DFT results

When tetragonal Rh-Pt-In compound Rh2PtIn (P4/mmm) is calculated with PET-OMat-S (machine-learned potential), the bulk modulus B is 189 GPa.

When tetragonal Ba-Sc-Ag compound BaSc2Ag3 (P4/mmm) is calculated with DFT (PBEsol), the (ρλ)_c is 23.50 10⁻¹⁶ Ω m².